| Crystal | System | Functional | Remark | Result |
|---|---|---|---|---|
| In-Ga-Zn oxide (amorphous, 2:1:1 metal atomic ratio) | In atom (with a share of the trapped electrons; neighbours O at 2.10, 2.10, 2.21, 2.32 and 2.33 Å; nearest metal In at 2.89 Å; 2.29 Å from the defect) at an O vacancy (charge 0; the missing O was bonded to 3 In and 1 Zn; nearest metals In at 1.8 Å, Zn at 2.1 Å, In at 2.3 Å, In at 2.3 Å and Ga at 3.3 Å) | LAK on r2SCAN geometries | such values missed their lab check, which had only other elements; a learned potential made the glass | C_Q(¹¹⁵In) 199 MHz; EFG asymmetry parameter η 0.80 |
| In-Ga-Zn oxide (amorphous, 10:1:1 metal atomic ratio) | In atom (bonded to 5 O at 2.03 to 2.31 Å), quenched structure 6, no defects | LAK on r2SCAN geometries | such values missed their lab check, which had only other elements; a learned potential made the glass | C_Q(¹¹⁵In) -160 MHz |
| amorphous In-Ga-Zn oxide (In:Ga:Zn = 4:2:3) | In atom (bonded to 5 O; 3.99 Å from the defect) (the lower in coupling of 2 such) at an O vacancy with one H 2.2 Å away (charge -1; as H on metal; the missing O was bonded to 1 In, 1 Ga and 2 Zn; the metals nearest to the vacant site are Zn at 1.4 Å, Ga at 1.5 Å, Zn at 2.0 Å, In at 2.4 Å and Zn at 3.4 Å) | LAK on r2SCAN geometries | such values missed their lab check, which had only other elements; a learned potential made the glass; it may ionize in a larger cell; metals trap two of the electrons, and in HSE06 such forms are almost never as stable as charge +1 | C_Q(¹¹⁵In) -166 MHz |
| In-Ga-Zn oxide (amorphous, 3:2:1 metal atomic ratio) | In atom (bonded to 6 O; 3.23 Å from the defect) at an O vacancy holding two H (charge 0; as two H on metals; the missing O was bonded to 2 In and 1 Ga; nearest metals Ga at 2.0 Å, In at 2.0 Å, In at 2.2 Å, Ga at 3.2 Å and Ga at 3.4 Å) | HSE06 on r2SCAN geometries | such values missed their lab check, which had only other elements; a learned potential made the glass | C_Q(¹¹⁵In) -194 MHz |
| In-Ga-Zn oxide (amorphous, 3:1:1 metal atomic ratio) | In atom (bonded to 5 O at 2.07 to 2.20 Å), quenched structure 6, no defects | r2SCAN with semicore states | such values missed their lab check, which had only other elements; a learned potential made the glass | C_Q(¹¹⁵In) 238 MHz |
| In-Ga-Zn oxide (amorphous, 4:1:1 metal atomic ratio) | In atom (bonded to 6 O; 3.11 Å from the defect) at interstitial H (charge -1; as H on metal; nearest metals In at 1.8 Å, In at 2.1 Å, Zn at 3.0 Å, In at 3.1 Å and In at 3.4 Å) | HSE06 on r2SCAN geometries | such values missed their lab check, which had only other elements; a learned potential made the glass; usually not the lowest form at this charge | C_Q(¹¹⁵In) 205 MHz |
| amorphous In-Ga oxide (In:Ga = 2:1) | In atom (bonded to 5 O; to 6 O without the defect; 3.85 Å from the defect) at an O vacancy with one H 2.8 Å away (charge -1; as H on metal; the missing O was bonded to 2 In and 2 Ga; the metals nearest to the vacant site are In at 1.8 Å, Ga at 1.9 Å, In at 2.2 Å, Ga at 2.5 Å and Ga at 3.6 Å) | HSE06 on r2SCAN geometries | such values missed their lab check, which had only other elements; a learned potential made the glass; metals trap two of the electrons, and in HSE06 such forms are almost never as stable as charge +1; includes a lasting rearrangement of the glass | C_Q(¹¹⁵In) 386 MHz |
| amorphous In-Ga-Zn oxide (In:Ga:Zn = 1:1:2) | In atom (with a share of the trapped electrons; neighbours O at 2.23, 2.23 and 2.33 Å; nearest metal Zn at 2.84 Å; 2.91 Å from the defect) at interstitial H (charge -1; as a hydroxyl; nearest metals Ga at 2.3 Å, Ga at 2.4 Å, In at 2.8 Å, In at 2.8 Å and Zn at 2.9 Å) | HSE06 on r2SCAN geometries | such values missed their lab check, which had only other elements; a learned potential made the glass; it may ionize in a larger cell; metals trap two of the electrons, and in HSE06 such forms are almost never as stable as charge +1; includes a lasting rearrangement of the glass; the sign means little, as η is near 1 | C_Q(¹¹⁵In) 199 MHz; EFG asymmetry parameter η 0.95 |
| amorphous In-Zn-O with In:Zn = 1:3 | In atom (bonded to 4 O; 2.81 Å from the defect) at interstitial H (charge +1; as a hydroxyl; nearest metals Zn at 2.3 Å, Zn at 2.4 Å, In at 2.6 Å, In at 2.8 Å and In at 2.9 Å) | r2SCAN meta-GGA | such values missed their lab check, which had only other elements; a learned potential made the glass | C_Q(¹¹⁵In) 283 MHz; EFG asymmetry parameter η 0.48 |
| amorphous In-Ga-O with In:Ga = 1:1 | In atom (neighbours O at 2.11, 2.15, 2.17, 2.28 and 2.31 Å; H at 1.77 Å; nearest metal Ga at 3.04 Å; 1.77 Å from the defect) at interstitial H (charge -1; as H on metal; nearest metals In at 1.8 Å, In at 2.1 Å, Ga at 2.7 Å, In at 3.2 Å and Ga at 3.4 Å) | r2SCAN meta-GGA | such values missed their lab check, which had only other elements; a learned potential made the glass; usually not the lowest form at this charge; includes a lasting rearrangement of the glass; the sign means little, as η is near 1 | C_Q(¹¹⁵In) 260 MHz; EFG asymmetry parameter η 0.93 |
| amorphous In-Zn-O with In:Zn = 2:1 | In atom (bonded to 5 O; 3.31 Å from the defect) at interstitial H (charge +1; as a hydroxyl; nearest metals Zn at 2.4 Å, Zn at 2.5 Å, Zn at 2.5 Å, In at 2.8 Å and Zn at 2.9 Å) | r2SCAN meta-GGA | such values missed their lab check, which had only other elements; a learned potential made the glass | C_Q(¹¹⁵In) -135 MHz; EFG asymmetry parameter η 0.70 |
| In-Ga-Zn oxide (amorphous, 1:3:6 metal atomic ratio) | In atom (bonded to 5 O; to 6 O without the defect; 2.45 Å from the defect) at an O vacancy holding one H (charge +1; as H on metal; the missing O was bonded to 1 In, 1 Ga and 2 Zn; nearest metals Zn at 1.9 Å, Zn at 2.0 Å, Ga at 2.4 Å, In at 2.4 Å and Zn at 2.9 Å) | HSE06 on r2SCAN geometries | such values missed their lab check, which had only other elements; a learned potential made the glass; the sign means little, as η is near 1 | C_Q(¹¹⁵In) 297 MHz |
| amorphous In-Ga-Zn oxide (In:Ga:Zn = 1:2:1) | In atom (with a share of the trapped electrons; neighbours O at 2.19 and 2.26 Å; nearest metal Zn at 2.93 Å; 2.32 Å from the defect) at an O vacancy holding one H (charge -1; as H on metal; the missing O was bonded to 1 In and 2 Zn; nearest metals Zn at 1.7 Å, Zn at 1.9 Å, In at 2.3 Å, Ga at 3.3 Å and Ga at 3.7 Å) | HSE06 on r2SCAN geometries | such values missed their lab check, which had only other elements; a learned potential made the glass; metals trap two of the electrons, and in HSE06 such forms are almost never as stable as charge +1 | C_Q(¹¹⁵In) 347 MHz; EFG asymmetry parameter η 0.52 |
| In-Ga-Zn oxide (amorphous, 2:3:1 metal atomic ratio) | In atom (bonded to 6 O; 2.79 Å from the defect) at interstitial H (charge -1; as a hydroxyl; nearest metals Ga at 2.4 Å, Zn at 2.6 Å, In at 2.8 Å, Ga at 3.0 Å and Ga at 3.1 Å) | r2SCAN meta-GGA | such values missed their lab check, which had only other elements; a learned potential made the glass; metals trap two of the electrons, and in HSE06 such forms are almost never as stable as charge +1; includes a lasting rearrangement of the glass; the sign means little, as η is near 1 | C_Q(¹¹⁵In) -125 MHz; EFG asymmetry parameter η 0.92 |
| amorphous In-Ga-Zn oxide (In:Ga:Zn = 2:1:2) | In atom (bonded to 5 O at 2.06 to 2.39 Å), defect-free, quenched sample 5 | LAK on r2SCAN geometries | such values missed their lab check, which had only other elements; a learned potential made the glass; the sign means little, as η is near 1 | C_Q(¹¹⁵In) -308 MHz |
| amorphous In-Ga-O with In:Ga = 1:2 | In atom (bonded to 6 O; 3.66 Å from the defect) at an O vacancy holding two H (charge 0; as two H on metals; the missing O was bonded to 2 In and 1 Ga; nearest metals Ga at 1.9 Å, Ga at 2.7 Å, In at 2.9 Å, Ga at 3.2 Å and In at 3.3 Å) | r2SCAN meta-GGA | such values missed their lab check, which had only other elements; a learned potential made the glass | C_Q(¹¹⁵In) 188 MHz; EFG asymmetry parameter η 0.55 |